Calculations on Pd on Zr's site in HfZrO4 (space group P-1) (an ordered alloy) with r2SCAN with HSE06 band edges (remark: a charge may not be stable) yield a zero-phonon energy for electron capture at a centre of charge -1 of 2.85 eV, a reorganisation energy λ for electron capture by a centre of charge -1 of 1.92 eV, a mean phonon energy ħω for electron capture at q = -1 of 38 meV, a classical barrier for nonradiative electron capture in the -1 charge state of 0.11 eV and a spectral width of the emission at T = 300 K (e⁻ capture, initial q = -1) of 0.80 eV.

Calculations on a Ga atom (bonded to 4 O; 2.94 Å from the defect) at interstitial H (charge +1; as a hydroxyl; nearest metals Zn at 2.3 Å, Zn at 2.5 Å, Ga at 2.6 Å, Zn at 2.8 Å and Ga at 2.9 Å) in Ga-Zn-O in the amorphous phase (Ga:Zn at. ratio 1:2) with r2SCAN meta-GGA (remark: such values missed their lab check; a learned potential made the glass; includes a lasting rearrangement of the glass; the sign means little, as η is near 1) yield a ⁷¹Ga NMR quadrupolar coupling parameter C_Q of -9.3 MHz and a η (EFG) of 0.98.

With rev-vdW-DF2, we obtain for an ordered monolayer of the alcohol C18H38O (R-OH → RO* + ½ H2, R = octadecyl) on clean Rh(111) single-crystal surface (4.6 × 10¹⁴ molecules/cm², 2 per cell) (remark: this kind of calculation missed its lab check; such tilts were far too large) a mean tilt angle θ of the tails relative to the surface normal of 37 °.

Calculations on a shorted capacitor of polar (Pca21) Hf0.5Zr0.5O2 (001) between Ti-ended TiN(111) electrodes (8 cation planes thick, ordered alloy, rock-salt TiN strained to fit the film, abrupt single-domain model, polarization counted from cubic fluorite, with 1/2 F added for each outermost cation at its top interface, polarized away from the top interface) with LDA on r2SCAN+rVV10 geometries (remark: the same calculation in HSE06 missed its lab check) yield an electron Schottky barrier height with polarization pointing away from the interface of 0.55 eV and an electron barrier height for polarization directed toward the interface of 0.31 eV.

With HSE06 hybrid DFT, we obtain for a fluorine substitutional on oxygen paired with an aluminum substitutional on titanium in tetragonal strontium titanium oxide (space group I4/mcm) (charge +1, spin 1/2, on the O site with 4 Sr and 2 Ti at a mean 2.49 Å, about C1 symmetry, nucleus: O with 1 Al at 1.87 Å, 1 Ti at 2.18 Å and 3 Sr at 2.72 to 2.82 Å, with the most spin, mean of 2 alike) (remark: some of the distortion may be the host's own) an integrated p spin density inside the atomic PAW sphere of 0.391 electrons.

Calculations on a scandium substitutional on zirconium paired with a chlorine substitutional on oxygen in monoclinic zirconium oxide (0 charge state, on the oxygen site with 3 zirconium neighbors between 2.05 and 2.16 Å) with r2SCAN meta-GGA yield a Q_O (Bader, single atom at r = 3.4 Å from the defect centre) of -1.35 e, a Q_Zr (Bader, single atom at r = 3.5 Å from the defect centre) of 2.59 e, a mean Bader charge per atom for 2 O atoms lying 3.5 Å from the defect center of -1.35 e, a Q_O (Bader, single atom at r = 3.8 Å from the defect centre) of -1.31 e, a Q_O (Bader, single atom at r = 3.9 Å from the defect centre) of -1.29 e and a Q_Zr (Bader, single atom at r = 4.3 Å from the defect centre) of 2.66 e.

With optB88-vdW//rev-vdW-DF2, we obtain for the reaction HfCp(NH)Cl* → HfCpCl* + NH* on Hf/N-terminated HfN(100) (remark: the same calculation in rev-vdW-DF2 missed its lab check) an activation energy (Ea) relative to the adsorbed reactant state of 2.08 eV.

With RPBE//r2SCAN+rVV10, we obtain for the ligand transfer Cl* + Al(CH3)3 → CH3* + AlCl(CH3)2, which hands CH3 to a top Zn atom (originally bonded to 4 Cl) on delta-ZnCl2 (100) (surface area of 1.82 nm² per cell) (remark: r2SCAN+rVV10 missed its lab check on barriers) an ETS − E_products(ads) of 0.06 eV.

Calculations on a sulfur substitutional on carbon paired with a boron substitutional on silicon in 4H-carborundum (space group P63mc) (4H polytype, charge +1, on the Si site with 4 C at 1.88 to 1.89 Å and the C site with 4 Si at 1.88 to 1.90 Å, atom: B with 3 C at 1.69 Å and 1 S at 2.07 Å, part of the defect) with HSE06 ΔSCF on r2SCAN geometries (remark: such values missed their lab check, which had only other elements) yield a B 1s BE shift referenced to the boron-on-silicon defect with charge -1 of 1.47 eV.

Calculations on the reaction Ir(CH2CHCHCH2)(Cp)* + H* → Ir(CH2CHCHCH2)* + CpH* on Ir(100) with optB88-vdW//rev-vdW-DF2 (remark: this method puts whole depositions too far uphill) yield a reaction energy for separately adsorbed reactants and products of -3.74 eV.

Calculations on the removal of one surface atom as H2O(g) on fluorinated MgO(111), with 13.1 bridging F per nm², after adsorbing 8.7 HF per nm² (0.92 nm² cell) with HSE06//r2SCAN+rVV10 (remark: not checked against measurements; a rebuilt layer, which a real surface needn't reach; an upper bound) yield a removal energy of the most easily removed site found, with surface species providing any ligands of 0.94 eV.

Calculations on interstitial lithium paired with a magnesium substitutional on gallium in wurtzite gallium(III) nitride (minimum-energy configuration at every charge state) with DD-r2SCAN (remark: not checked against measurements) yield an Ω_rel at q = 0 of 6.6 Å3, a formation energy sensitivity to equibiaxial tensile strain in the (001) plane for the defect with charge 0, ∂E_form/∂ε of -158 meV/%, a dE_f/dε for uniaxial stress ∥ [100] (ε > 0 in tension, q = 0, min. over orientations) of -58 meV/% and a strain sensitivity of the defect formation energy under [100] uniaxial tensile stress, signed maximum over orientations (q = 0) of -43 meV/%.

Calculations on the aqueous oxidation of the Ge-Si bond of GeH(OH)2-SiH3 (a cluster model of SiGe) by H2O2 (3 further explicit waters, etchant at 1 mol/L, a second alternative to the lowest path found, multistep oxidation) with ωB97M-V/SMD//B3LYP-D4 (remark: this method missed its lab check; rough, as a constrained structure stands in for a saddle; ωB97M-V's barriers for Ge and SiGe are far above those from measured etch rates) yield a Gibbs free energy barrier at 25 °C (largest rise from the reactants or any preceding minimum) of 87.9 kJ mol⁻¹.

Calculations on P on Ti's site in amorphous TiB2 (mean over sites) with r2SCAN meta-GGA (remark: not checked against measurements; a learned potential made the glass) yield a formation energy of the substitutional atom, bulk P and Ti references of 3.82 eV.

With BEEF-vdW on rescaled rev-vdW-DF2 geometries, we obtain for Sc substituted for a single top-layer N atom at the (100) face of TiN (Sc moves off-site on relaxation) (remark: the same calculation in rev-vdW-DF2 missed its lab check on pure metals; magnetic, but relaxed without spin; metastable, as the impurity lies lower away from the site) a substitutional energy of Sc in place of N (Sc from bulk Sc, N to NH3 gas − 3/2 H2) of 3.81 eV and an energy of the impurity at this site relative to the same kind of site 4.3 Å deep (negative means more stable here) of -5.72 eV.

Calculations on polar Pca2₁ Hf0.75Zr0.25O2 containing La on 12.5% of cation sites together with compensating O-site vacancies on 3.12% of O sites (zero stress, single Hf21Zr7La4O62 SQS cell, homogeneous polarization switching with polar and spacer layers interchanged) with DFT-LDA (remark: the same calculation in r2SCAN+rVV10 missed its lab check; real films switch at far lower fields) yield a theoretical intrinsic coercivity from the steepest slope of the polarization-reversal path, forward of 29.0 MV/cm and an intrinsic coercive field from max. dE/dP along the path, backward switching of 3.5 MV/cm.

Calculations on Si3H8(ads) → SiH3SiH2SiH2(ads) + H(ads) on iPr-dad-precovered (0.6 nm⁻²) Co/Si-terminated CoSi(100) (1.56 nm² cell, iPr-dad: 1,4-diisopropyl-1,4-diazabutadiene) with harmonic transition-state theory on optB88-vdW//rev-vdW-DF2 (remark: the same calculation in rev-vdW-DF2 missed its lab check on clean surfaces' barriers; an adsorbed state may be short-lived) yield a lg(k_rev/s⁻¹) at 300 °C, site-normalised, unit coverages of 8.3.

With r2SCAN+rVV10, we obtain for Co diffusion along the coincidence interface of Cu(111) with two sheets of graphene (matched at 12:13 surface cells, rotated by 16.1°, graphene strained by -1.5% and -1.5%) (remark: the same calculation in r2SCAN missed its lab check; an idealized interface) an Em of the Co–vacancy complex on Cu sites, ∥ [-101] of 0.83 eV, an Em of the Co–vacancy complex on Cu sites, ∥ [1-21] of 0.83 eV, an Em(Co_i) along [-101], interstitial or interstitialcy of 0.39 eV and an Em(Co_i) along [1-21], interstitial or interstitialcy of 0.39 eV.

With HSE06 hybrid DFT, we obtain for oxygen vacancy with 2 incorporated fluorine atoms near the interface of amorphous La2O3 on amorphous SiO2 (z = 0.5 Å into amorphous La2O3, with z = 0 at interface 1) (remark: one site in one model) a net spin magnetic moment in charge state -1 of 1 μB and a Hirshfeld spin population of the most spin-polarized atom, Si, charge state -1 of 0.56 μB.

Calculations on the V_N–F complex in Ti2AlN (space group P63/mmc) (nearest neighbors of F: 6 Ti) with RPBE on rescaled r2SCAN geometries (remark: not checked against measurements) yield an interstitial F–vacancy binding energy without zero-point correction (positive = attractive) of 0.87 eV and a trapping energy of interstitial fluorine at the vacancy (positive if trapping is favourable, including r2SCAN zero-point energy) of 0.86 eV.

With HSE06 hybrid DFT, we obtain for a technetium substitutional on silicon in zinc-blende SiGe (an ordered alloy, charge 0, spin 1/2, about D2d symmetry, nucleus: Ge with 4 Si at 2.40 to 2.41 Å, 6.06 Å from the atom with the most spin, mean of 8 alike) a net unpaired spin inside the atomic Voronoi polyhedron of -0.003 electrons and an integrated p spin density inside the atomic PAW sphere of -0.002 electrons.

Calculations on Sr/Ta co-doped tetragonal Hf0.5Zr0.5O2 (P42/nmc) with 3.12% Sr and 6.25% Ta on the cation sites (0 GPa, Zr15Hf14Ta2SrO64 quasirandom supercell, single configuration) with HSE06 hybrid DFT (remark: not checked against measurements; the tetragonal cell is distorted, and is tetragonal only on average) yield a calculated electronic band gap (counting any defect levels) of 5.37 eV.

With r2SCAN meta-GGA, we obtain for an H atom (of a hydroxyl; nearest O at 0.990 and 1.65 Å; its O has Ga at 1.89 Å (which has 4 O), Zn at 2.09 Å (4 O), Zn at 2.45 Å (5 O)) at interstitial H (charge -1; as a hydroxyl; nearest metals Ga at 2.2 Å, Ga at 2.2 Å, Zn at 2.4 Å, Ga at 2.9 Å and Ga at 3.1 Å) in Ga-Zn-O in the amorphous phase (Ga:Zn at. ratio 2:1) (remark: such values missed their lab check, which had only other elements; a learned potential made the glass; metals trap two of the electrons) a NQCC C_Q for ²H of 0.209 MHz and a η (EFG) of 0.13.

With RPBE + harmonic transition-state theory on rescaled rev-vdW-DF2 geometries and vibrations, we obtain for Cl diffusion into the Si-terminated C49-TiSi2(021) surface (axes a < c < b, 1.2 Cl atoms/nm², from its most stable site on the surface to that up to 2.37 Å deep) (remark: not checked against measurements; the real surface would probably be partly covered by its own adatoms; the saddle leads to a state with a displaced host atom) a log₁₀(k/s⁻¹) at 200 °C of -58.7, a log₁₀(k/s⁻¹) at 300 °C of -46.3 and a log₁₀(k/s⁻¹) at 400 °C of -37.7.